Simulation summary

crystal & symmetry & case & functional & remark & result \\
\hline
NH$_{2}$ overlayer on C54 TiSi$_{2}$(131) (mixed Si/Ti termination, a < b < c) & - & simulation cell of 1.11 nm² in the surface plane & RPBE//rev-vdW-DF2 & not checked against measurements; at best metastable in rev-vdW-DF2; lies above a mixture of thinner and denser layers in rev-vdW-DF2 & mean formation energy per adsorbate (13.6 per nm², against NH3(g) and H2(g)) 0.31 eV \\
amorphous In-Zn-O with In:Zn = 1:3 & - & O atom (bonded to 1 In and 3 Zn; to 1 In and 4 Zn without the defect; 3.22 Å from the defect) at an O vacancy holding one H (charge -1; as H on metal; the missing O was bonded to 1 In and 3 Zn; nearest metals Zn at 1.5 Å, Zn at 1.7 Å, Zn at 1.8 Å, Zn at 2.6 Å and Zn at 2.9 Å) & r²SCAN & such values missed their lab check; a learned potential made the glass; metals trap two of the electrons, and in HSE06 such forms are almost never as stable as charge +1 & quadrupole coupling C_Q of ¹⁷O -3.40 MHz; field-gradient asymmetry η 0.68 \\
gas-phase ion-pair formation e⁻ + Sc(OMe)3 → Sc(OMe)2⁺ + OCH3⁻ + e⁻ & - & - & r2SCAN-D4//ωB97X-D3(BJ) & not checked against measurements & thermochemical threshold energy at 0 K 8.89 eV \\
gas-phase dissociative ionization e⁻ + AlMe2Br → AlMeBr + CH3⁺ + 2 e⁻ & - & - & r2SCAN-D4//ωB97X-D3(BJ) & not checked against measurements & thermochemical threshold energy at 0 K 13.38 eV \\
a-Si$_{3}$N$_{4}$ surface bearing 4.3 NH$_{2}$ groups and 4.3 NH groups per nm² & - & reaction N-H* + BCl3 → N-BCl2* + HCl, lateral cell area: 1.16 nm² & HSE06-D3(BJ)//r2SCAN+rVV10 & r2SCAN+rVV10 missed its lab check on barriers; includes a surface proton's move; its edge-sharing tetrahedra may be unusually reactive; one patch of a glass that a learned potential made; the slab has a lower form & activation barrier (from the adsorbed state) 0.58 eV \\
orthorhombic Hf0.5Zr0.5O2(100) on amorphous SiO2 & - & Hf atom (bonded to 7 O at 1.94 to 2.53 Å and 1 H at 2.01 Å; bonded to the added H; 1.5 Å into the orthorhombic Hf0.5Zr0.5O2 from the interface) at interstitial H (charge -1; 3.4 Å into the orthorhombic Hf0.5Zr0.5O2 from the interface) in a stack & HSE06 ΔSCF & atoms' shifts narrowly missed their lab check; one small model of the interface; the alloy is an ordered stand-in; the frozen core made Hf's shifts 21% too large in test molecules & core-level Hf 4f binding-energy shift (relative to the same atom without the defect) -0.50 eV \\
amorphous SiO$_{2}$ with 4.1 OH/nm² & - & reaction [C2F3O2]* + Mo(CO)6 → [C2F3O2]Mo(CO)5* + CO at a full inhibitor layer of CF3COOH (bound by CF3COOH + OH* → C2O2F3* + H2O; 3.4 per nm²), less one molecule per cell,, A = 1.45 nm², P = 10 Pa & transition-state theory on rev-vdW-DF2//r2SCAN+rVV10 & not checked against measurements; an unconfirmed saddle; one patch of a glass that a learned potential made; the slab has a lower form; with estimated vibrations & log10 of the rate constant of the reaction from the adsorbed state in s⁻¹ (250 °C) -0.9 \\
gas-phase reaction Hf(MeCp)(OiPr)3 → Hf(MeCp)H(OiPr)2 + Me2CO & - & - & transition-state theory on r2SCAN-D4//PBE0-D3(BJ) & not checked against measurements; the saddle lies below the separated products & log10 of the high-pressure rate constant in s⁻¹ (200 °C) -8.8; log10 of the high-pressure rate constant in s⁻¹ (300 °C) -5.0; log10 of the high-pressure rate constant in s⁻¹ (400 °C) -2.4 \\
bare Cu2O(111) & - & ordered monolayer of the sulfonic acid C10H5F17O3S (R-SO3H → RSO3* + H*, R = 1H,1H,2H,2H-perfluorodecyl, H* on a surface anion), 1.61 molecules per nm², 1 per cell & optB88-vdW on rev-vdW-DF2 geometries & this kind of calculation missed its lab check; such changes were mostly too negative; a non-stoichiometric surface may be more stable; includes a rearrangement of the surface & change in work function on coating (the step in the vacuum level, with no band bending) 0.20 eV \\
SiC & #186 & P occupying the C lattice site at a (4,4)-type quadruple Shockley fault lying in the (0001) plane, 4H, Zhdanov sequence towards the Si face, q = +1 & HSE06 on r2SCAN geometries (VASP) & not checked against measurements; uncertain by about 0.01 eV from the potential step across the fault & segregation energy (on the site nearest the fault plane, negative if bound, from the bulk's cubic site, from the side of the polar fault on which the guest's energy is lower) 0.148 eV; segregation energy (on the lowest site near the fault, negative if bound, from the bulk's cubic site, from the side of the polar fault on which the guest's energy is lower) 0.097 eV \\
bare Co(0001) & - & ordered monolayer of the phosphonic acid C12H27O3P (R-PO(OH)2 → RPO3* + H2, R = dodecyl), 3.81 molecules per nm², 1 per cell & optB88-vdW on rev-vdW-DF2 geometries & not checked against measurements; noisy by about 0.05 eV & work function of the uncoated surface 5.23 eV \\
the gas-phase dissociative electron attachment e⁻ + Si(nPr)Cl3 → SiCl3⁻ + nPr & - & - & r2SCAN-D4//ωB97X-D3(BJ) & not checked against measurements & thermochemical threshold energy at 0 K 0.84 eV \\
bare copper(111) & - & diethyl sulfide adsorbed, A = 0.88 nm², P = 10 Pa & transition-state theory on rev-vdW-DF2//r2SCAN+rVV10 & this method missed its lab check on desorption & log10 of the equilibrium fractional coverage by the intact molecule, ignoring reactions (250 °C) -3.9 \\
the Si adatom on Si-terminated B20 RhSi(110) & - & ideal cut, lowest-energy termination & r²SCAN & not checked against measurements & effective formation energy (against the bulk, stoichiometric crystal at 300 °C) 0.75 eV \\
unsupported (110) slab of rutile TiO$_{2}$ (space group P42/mnm) containing 4 cation layers & - & in-plane lattice constants optimized, areas taken before relaxation, unpassivated & r2SCAN+rVV10 & this method missed its lab check & change from the bulk in the spacing between cation layers 1 and 2 (counted from the surface, mean of both faces) 0.6 %; change from the bulk in the spacing between cation layers 2 and 3 (counted from the surface, mean of both faces) 4.1 % \\
nitrided SiO$_{2}$ film on the polar 4H-SiC surfaces & - & Si atom (bonded to 4 C at 1.88 to 1.89 Å; 6.4 Å into the 4H-SiC from the interface at the C face (000-1) of 4H-SiC) in a stack & HSE06 ΔSCF & atoms' shifts narrowly missed their lab check; one small model of the interface; the frozen core made Si's shifts 12% too large in test molecules & core-level Si 2p binding-energy shift (relative to the mean line inside the 4H-SiC) 0.02 eV \\